Calculated properties

PET-OMat-S (machine-learned potential) run on NbMo₂TiTe₇Se (Pm) (remark: doubtful: it includes the strain energy of another functional's geometry) finished: excess enthalpy over a mechanical mixture of Pmm2 TiMo₂NbSe₈ and Pmm2 TiMo₂NbTe₈ = 5.005 meV per atom